Simulation summary

Calculations on gaseous Rh(CO)(NO) (name: carbonyl(nitrosyl)rhodium) with ωB97M-V//ωB97X-D3(BJ) (remark: not checked against measurements; unsure, as CCSD(T) disagrees) yield a vertical ionization potential of 8.45 eV.
With PBE0-D3(BJ)//ωB97X-D3(BJ), we obtain for the gas-phase dissociative ionization e⁻ + InMe2(NEt2) → InMe(NEt2)⁺ + CH3 + 2 e⁻ (remark: not checked against measurements) a thermodynamic threshold energy at 0 K of 8.27 eV.
Calculations on a tetragonal PbTiO3(001) thin film (space group P4mm) with platinum (001) top and bottom electrodes shorted together (25 cation planes thick, ending in PbO, fcc Pt strained to fit the film, abrupt single-domain model) with LDA on r²SCAN+rVV10 geometries (remark: the same calculation in r2SCAN+rVV10 missed its lab check; includes any change in the interface's bonding) yield an n-type SBH difference between polarization states (away from minus toward the electrode) of 0.34 eV.
With scalar-relativistic Hartree-Fock, we obtain for an isolated pair of neutral Fe and Hg atoms (lowest electronic state found, relative to the separate atoms) (remark: not checked against measurements) an interatomic potential at 0.35 Å of 7479.3 eV, an interatomic potential at 0.4 Å of 5081.4 eV, an interatomic potential at 0.45 Å of 3579.1 eV, an interatomic potential at 0.5 Å of 2589.6 eV, an interatomic potential at 0.6 Å of 1398.3 eV and an interatomic potential at 0.7 Å of 774.2 eV.